First-principles data

B1 NaI / r2SCAN0 / calculated least direct gap 5.83 eV [measured: band gap = 5.9 eV (300 K, Tl-activated scintillator)]
Bi2CdS4 [C2/m] / B3LYP / volume 28.0 Å³ per atom